Calculated properties

Formula, Symmetry, System, Method, Volume per atom [Å^3/atom]
Al4CdP4Te, R3m, +2% uniaxial strain along [11-20], DFT (r2SCAN), 23.0